HfO2/SiO2/Si(001), Hf atom (bonded to 5 O at 1.97 to 2.28 Å; 2.8 Å from the defect's centre; 0.8 Å into the amorphous SiO2 from the SiO2/HfO2 interface nearest the channel's upper face) at an O vacancy (charge 0; 0.5 Å into the amorphous SiO2 from the SiO2/HfO2 interface nearest the channel's upper face) in a stack / HSE (remark: one small model of the interface) / hafnium partial atomic charge (IAO scheme, ground state) 1.70 e